First-principles data

one monolayer of Sn₂STe in the SnS structure type, oriented with Sn,S above and Sn,Te below, second-lowest form kept from a search in a 2×2 cell, on the polar form's lattice, space group Cmm2
functional: r2SCAN+rVV10
remark: not checked against measurements; only roughly relaxed, and may have returned to the polar or another known form
magnitude of the electrostatic potential step across it: 0.00 V
separation of the two outermost atomic planes: 2.90 Å

(100) surface of Si₀.₅Ge₀.₅ in the 2×1 reconstruction with one F at each end of every dimer, etch step (*Si)SiF3 + *Ge-F → *Si-*Ge + SiF4(g), where the two that stay were already bonded before the step (SiF4 leaving, with a neighbour's F; once the site has reacted with 2 F2), starting coordination of the Si site: 3 F at 1.56, 1.58, 1.60 Å + 1 Si at 2.33 Å, scissile bond 2.33 Å, A_cell = 1.22 nm²
functional: HSE06-D3(BJ)//r2SCAN+rVV10
remark: its k-points omit Γ, so the gap may be too wide; may include the relief of strain in an etched pit; one random arrangement of the alloy
calculated electronic gap of the thin product slab (surface states included, no gas-phase products present): 1.63 eV
E_HOMO − E_vac of the slab (after the step, any gaseous product desorbed): -7.11 eV
vacuum-referenced energy of the slab's lowest unoccupied state after reaction and desorption of any volatile product: -5.48 eV

bare monoclinic ZrO2(-111), F atom (bonded to Xe) of intact adsorbed XeF2, coverage 0.75 per nm²
functional: r2SCAN ΔSCF on r2SCAN+rVV10 geometries
remark: its lab check passed, but had no case like this; at best metastable, as a reacted form is lower; less sure, as electrons probably drifted into a level that the hole pulls down
F 1s BE (vs. E_vac of the adsorbate-free surface, one-point calibration to experiment): 690.35 eV

a-InGaZnO (In:Ga:Zn = 1:4:1), O atom (bonded to 3 Ga; 3.25 Å from the defect) at an O vacancy with one H 2.0 Å away (charge -1; as H on metal; the missing O was bonded to 1 In and 2 Ga; the metals nearest to the vacant site are Ga at 1.5 Å, In at 1.6 Å, Ga at 2.3 Å, Ga at 3.3 Å and Zn at 3.6 Å)
functional: DFT-r2SCAN
remark: such values missed their lab check; a learned potential made the glass; metals trap two of the electrons, and in HSE06 such forms are almost never as stable as charge +1
oxygen-17 quadrupolar coupling C_Q: 4.26 MHz
electric-field-gradient (EFG) asymmetry η: 0.61

SiMe3Cl adsorbed on bare amorphous HfO2, coverage 0.84 per nm², intact
functional: r2SCAN+rVV10
remark: not checked against measurements; one small patch, and a learned potential made the glass; at best metastable, as a reacted form is lower in r2SCAN+rVV10
Ead (negative values indicate attraction to the surface): -1.08 eV

a-InGaZnO (In:Ga:Zn = 10:1:1), O atom (bonded to 4 In at 2.14 to 2.32 Å), defect-free, melt-quenched sample 6
functional: r2SCAN with semicore states
remark: such values missed their lab check; a learned potential made the glass
oxygen-17 quadrupolar coupling C_Q: -2.70 MHz

T-phase (P42/nmc) Hf₀.₅Zr₀.₅O₂ (101) film with 5 layers of metal ions and vacuum on both sides, indexing cell: 3.6 × 3.6 × 5.2 Å, cation order: alternating Hf/Zr planes, H₂O coverage: 6 per 45 Å² cell on each face
functional: one-shot HSE06 on r2SCAN+rVV10 orbitals and geometries
remark: the same calculation in r2SCAN+rVV10 missed its lab check; the bare film is only metastable
binding energy per adsorbed H₂O relative to the pristine film (negative for favorable binding): -0.831 eV

WO₃ (No. 14), gold at the tungsten position
functional: DD-RSH-CAM
remark: this charge state isn't settled
shortest Au–O separation, defect charge +1: 1.92 Å
gold displacement from the lattice site in the +1 charge state: 0.69 Å
shortest Au–O separation, defect charge 0: 1.90 Å
gold displacement from the lattice site in the 0 charge state: 0.70 Å
shortest Au–O separation, defect charge -3: 1.93 Å
gold displacement from the lattice site in the -3 charge state: 0.31 Å

α-quartz SiO2(10-10) with 7.6 vicinal silanols per nm², after replacing 2.3 OH per nm² by F, 1.31 nm² slab cell
functional: r2SCAN+rVV10
ΔV_vac relative to the unmodified surface, referenced to the bulk-like potential in the slab interior: -0.05 eV

Al(C₂H₅)₂Cl on Al/Ru-terminated RuAl(110)
functional: detailed balance with unit sticking on optB88-vdW//rev-vdW-DF2
remark: the same calculation in rev-vdW-DF2 missed its lab check on binding energies; some starts fell apart, so it may be short-lived
log₁₀ of the desorption rate coefficient in s⁻¹ at 200 °C: -5.2
log₁₀ of the desorption rate coefficient in s⁻¹ at 300 °C: -1.0
log₁₀ of the desorption rate coefficient in s⁻¹ at 400 °C: 1.9

the eighth intermediate in the aqueous oxidation of the Ge-Si bond of Ge(OH)3-SiH3 (a cluster model of SiGe) by peracetic acid with HF, 3 further explicit waters, etchant at 1 mol/L, its parts already together, multistep oxidation; at this point: with the bond broken and nothing in its place
functional: ωB97M-V/SMD//B3LYP-D4
intrinsic atomic orbital partial charge on the central germanium atom: 0.90 e
IAO partial charge of the leaving silicon atom: 1.01 e

Ru substituting for Si at the (112)[1-10] symmetric tilt grain boundary in C11b WSi2, substituting on the most compressed Si site, one solute atom per 0.82 nm²
functional: DFT-r2SCAN
remark: not checked against measurements
solute segregation energy, referenced to a substitutional site in bulk WSi₂ (negative values favour segregation): -0.34 eV